Computed values

When Ag 3-atom cluster supported on TiN(111) with a complete NH layer occupying the next layer of N sites (unreacted with the surface) is calculated with r²SCAN+rVV10 (remark: this method missed its lab check; an idealized termination), the energy of the heaped or upright form less the flat-lying form is -0.31 eV.